Co3Ni2Si10 (C2/m), -4.5% biaxial strain in the (001) plane, other dimensions held
functional: DFT (PBEsol)
electronic density of states near the Fermi level (within about 0.4 eV): 0.177 states/eV per atom
strain energy per atom: 79.84 meV per atom
mean in-plane stress (negative in compression): -25.10 GPa

Na₉Sn₄ (Cmcm), sheared by +4.5% between the [010] and [001] axes
functional: vdW-DF
electronic density of states near the Fermi level (within about 0.4 eV): 0.286 states/eV per atom

NbW₃S₂Se₆ (P3m1), (0001) biaxial strain, ε = +2.4%
functional: r2SCAN+rVV10
electronic density of states near the Fermi level (within about 0.4 eV): 0.212 states/eV per atom

Ti2VSnSe8 (P-3m1), -3.6% biaxial strain in the (0001) plane, other dimensions held
functional: PBE+D3(BJ)
electronic density of states near the Fermi level (within about 0.4 eV): 0.412 states/eV per atom
spin polarization around the Fermi energy: 17.46 %
maximum site-projected spin moment: 0.962 μ_B
strain energy per atom: 26.42 meV per atom
mean in-plane stress (negative in compression): -5.679 GPa

TaNbW2S4Se4 (P-6m2), +0.8% biaxial strain in the (0001) plane
functional: optB88-vdW
electronic density of states near the Fermi level (within about 0.4 eV): 0.414 states/eV per atom

NbSiCSn (Cm)
functional: DFT (PBE)
electronic density of states near the Fermi level (within about 0.4 eV): 0.452 states/eV per atom

SrLaFeO₄ (Cmcm)
functional: DFT (PBE)
electronic density of states near the Fermi level (within about 0.4 eV): 0.312 states/eV per atom
spin polarization around the Fermi energy: -51.65 %

SbNb2AsO10 (Pm), +1.2% biaxial strain in the (001) plane
functional: DFT (PBE)
electronic density of states near the Fermi level (within about 0.4 eV): 0.114 states/eV per atom
strain energy per atom: 3.151 meV per atom
mean in-plane stress (negative in compression): 3.444 GPa

PdNi₇Si₈ (Cm)
functional: DFT (PBEsol)
electronic density of states near the Fermi level (within about 0.4 eV): 0.275 states/eV per atom

La₂Ru₃Fe₃Si₄ (P2/m)
functional: WC
electronic density of states near the Fermi level (within about 0.4 eV): 0.845 states/eV per atom
spin polarization around the Fermi energy: -41.11 %
maximum site-projected spin moment: 1.350 μ_B

ordered SnS₁.₂₅Se₀.₂₅Te₀.₅ (Cm), +4.5% biaxial strain in (010), no Poisson relaxation
functional: DFT (PBE)
remark: doubtful: the average over energy may be far from the value at the Fermi level itself, and can even change the other way
electronic density of states near the Fermi level (within about 0.4 eV): 0.204 states/eV per atom

ReMoO6 (P4/mmm)
functional: DFT-LDA
remark: doubtful
electronic density of states near the Fermi level (within about 0.4 eV): 0.146 states/eV per atom

L12 Pt₃Ni, (001) biaxial strain, ε = +1%
functional: r2SCAN meta-GGA
electronic density of states near the Fermi level (within about 0.4 eV): 1.204 states/eV per atom
maximum site-projected spin moment: 1.108 μ_B

VTa₂NbO₈ (Cmmm), (010) biaxial strain, ε = -3%
functional: revPBE
electronic density of states near the Fermi level (within about 0.4 eV): 0.422 states/eV per atom
spin polarization around the Fermi energy: 30.02 %
maximum site-projected spin moment: 1.525 μ_B

CoPt₃Ni₄Si₈ (Cm), uniaxial ε_[001] = -1.5%, ε⊥ = 0
functional: DFT (PBEsol)
electronic density of states near the Fermi level (within about 0.4 eV): 0.271 states/eV per atom
strain energy per atom: 2.729 meV per atom
uniaxial normal stress (compression negative): -4.459 GPa

WPtSi (Pnma)
functional: r2SCAN+D3(BJ)-ATM+SOC
electronic density of states near the Fermi level (within about 0.4 eV): 0.489 states/eV per atom